DFT results

According to PET-OMAD-S+D3(BJ) (machine-learned potential), AgAuCl4 (C2/c) (+2% biaxial strain in the (001) plane, other dimensions held) has a minimum optical phonon frequency ω_min at the Γ point (imaginary modes negative) of 26.95 cm^-1.
According to r²SCAN, In2AlP2As (Cm) has a minimum optical phonon frequency ω_min at the Γ point (imaginary modes negative) of 46.92 cm^-1.
At the GGA-PBEsol level, Ti2MoZr6N3 (C2/m) shows a minimum optical phonon frequency ω_min at the Γ point (imaginary modes negative) of 79.04 cm^-1.
According to GGA-PBEsol, SrPbTeO₆ (#149) has a minimum optical phonon frequency ω_min at the Γ point (imaginary modes negative) of 85.95 cm^-1, a mean high-frequency relative permittivity of 3.973, a n_∞ (orientational average) of 1.993 and a birefringence n_∥ − n_⊥ relative to the optic axis of -0.294.